Simulation summary

[r2SCAN] AgAu3Zn (space group P-1): real part of the dielectric function at 633 nm = -17, ε_2 at 633 nm = 5.3
[r2SCAN] Ca16Mg12Pd (space group Cm): product of resistivity and electron mean free path along the least favourable axis = 33.6 ×10⁻¹⁶ Ω m²
[r²SCAN+rVV10] C6H8N2O2S2 (space group P2_1/c): hull distance = 275 meV/atom, cohesive energy per atom = 4.50 eV atom⁻¹, crystallographic density D_x = 1.72 g cm⁻³
[r2SCAN] Pd4AgAu (space group Cmmm): mean interband ε″ (800–2500 nm) = 41
[r2SCAN] Ba2Pd2Zn (space group Immm): mean Bader charge on barium atoms = 1.11 e, mean Bader charge on palladium atoms = -1.03 e, mean Bader charge on zinc atoms = -0.17 e
[r²SCAN+U] Ca2MoO4F (space group C2/m): dE_g/dP = -9.2 meV/GPa, calculated V(dE_g/dV) = 0.94 eV, normalized volume derivative of the magnetic moment, (V/M)(dM/dV) = 0.08, bulk modulus = 102 GPa
[r2SCAN] Mg2InTi3S8 (space group R-3m): In 5s orbital occupancy per atom = 1.0, normalized first moment of the occupied In 5s projected density of states about E_F = -7.29 eV, In 5p orbital occupancy per atom = 1.6, Ti 3d orbital occupancy per atom = 2.6, normalized first moment of the occupied Ti 3d projected density of states about E_F = -2.72 eV, S 3p orbital occupancy per atom = 4.9
[r2SCAN] ScCu6Zn6 (space group Immm): Sc 3d contribution to N(E_F) in states per eV per Sc atom = 1.57, Cu 3d contribution to N(E_F) in states per eV per Cu atom = 0.10, Zn 3d contribution to N(E_F) in states per eV per Zn atom = 0.008